Task: estimate the r2SCAN meta-GGA result for Sr₃Sn₂Si₂ in Immm.
Answer: electrons per atom (filled shells, Sn 5s) 1.5, band centre from the Fermi level (filled shells, Sn 5s) -7.72 eV, electrons per atom (filled shells, Sn 5p) 3.5, band centre from the Fermi level (filled shells, Sn 5p) -2.58 eV, electrons per atom (filled shells, Si 3p) 3.3 and band centre from the Fermi level (filled shells, Si 3p) -3.29 eV

Task: estimate the r2SCAN meta-GGA result for La₂NiPdGe₄ in Amm2.
Answer: electrons per atom (filled shells, Pd 4d) 9.2, band centre from the Fermi level (filled shells, Pd 4d) -3.90 eV, electrons per atom (filled shells, Ge 4s) 1.4, band centre from the Fermi level (filled shells, Ge 4s) -8.74 eV, electrons per atom (filled shells, Ge 4p) 2.8 and band centre from the Fermi level (filled shells, Ge 4p) -3.01 eV

Task: estimate the r2SCAN meta-GGA result for Ba₃(AsO₄)₂ in R-3m.
Answer: electrons per atom (filled shells, O 2p) 5.1 and band centre from the valence band top (filled shells, O 2p) -1.63 eV

Q: What does r2SCAN meta-GGA give for Y3MgCu4 in R-3m?
A: The electrons per atom (filled shells, Y 4d) is 2.4, the band centre from the Fermi level (filled shells, Y 4d) is -2.01 eV, the electrons per atom (filled shells, Cu 3d) is 9.7 and the band centre from the Fermi level (filled shells, Cu 3d) is -3.13 eV.

Q: What does r2SCAN+U give for InVBr₂F in P4/mmm?
A: The electrons per atom (filled shells, In 5s) is 1.9, the band centre from the valence band top (filled shells, In 5s) is -3.03 eV, the electrons per atom (filled shells, In 5p) is 0.7, the band centre from the valence band top (filled shells, In 5p) is -3.72 eV, the electrons per atom (filled shells, V 3d) is 3.5 and the band centre from the valence band top (filled shells, V 3d) is -0.90 eV.

Q: What does r2SCAN+rVV10 give for NaInI₄ in P2₁/c?
A: The electrons per atom (filled shells, In 5s) is 1.0, the band centre from the valence band top (filled shells, In 5s) is -5.62 eV, the electrons per atom (filled shells, In 5p) is 1.6, the electrons per atom (filled shells, I 5p) is 5.3 and the band centre from the valence band top (filled shells, I 5p) is -1.28 eV.

Task: estimate the r2SCAN meta-GGA result for CsKAuH₃ in P6₃/mmc.
Answer: electrons per atom (filled shells, H 1s) 1.5 and band centre from the valence band top (filled shells, H 1s) -2.67 eV

Q: What does r2SCAN meta-GGA give for Bi24B2O39 in P1?
A: The electrons per atom (filled shells, Bi 6s) is 1.7, the band centre from the valence band top (filled shells, Bi 6s) is -8.39 eV, the electrons per atom (filled shells, Bi 6p) is 1.4, the band centre from the valence band top (filled shells, Bi 6p) is -3.53 eV, the electrons per atom (filled shells, B 2p) is 1.0 and the band centre from the valence band top (filled shells, B 2p) is -4.44 eV.

Q: What does r2SCAN meta-GGA give for Zr₆O in P-31c?
A: The electrons per atom (filled shells, Zr 4d) is 3.0, the band centre from the Fermi level (filled shells, Zr 4d) is -1.52 eV, the electrons per atom (filled shells, O 2p) is 4.8 and the band centre from the Fermi level (filled shells, O 2p) is -7.03 eV.

Task: estimate the r2SCAN+rVV10 result for C8H8CdN6S2 in P21/c.
Answer: electrons per atom (filled shells, H 1s) 0.6, band centre from the valence band top (filled shells, H 1s) -6.99 eV, electrons per atom (filled shells, S 3p) 4.4 and band centre from the valence band top (filled shells, S 3p) -1.93 eV

Task: estimate the r2SCAN meta-GGA result for Ti₁₂PdIn₃ in P4/mmm.
Answer: electrons per atom (filled shells, Ti 3d) 2.9, band centre from the Fermi level (filled shells, Ti 3d) -1.35 eV, electrons per atom (filled shells, Pd 4d) 9.2, band centre from the Fermi level (filled shells, Pd 4d) -3.77 eV, electrons per atom (filled shells, In 5s) 1.2 and band centre from the Fermi level (filled shells, In 5s) -6.37 eV

Task: estimate the r2SCAN+rVV10 result for La₃AlTiSe₇ in P6₃.
Answer: electrons per atom (filled shells, La 5d) 1.8, electrons per atom (filled shells, La 4f) 0.2, band centre from the valence band top (filled shells, La 4f) -2.59 eV, electrons per atom (filled shells, Al 3p) 1.6, electrons per atom (filled shells, Ti 3d) 2.8 and band centre from the valence band top (filled shells, Ti 3d) -1.72 eV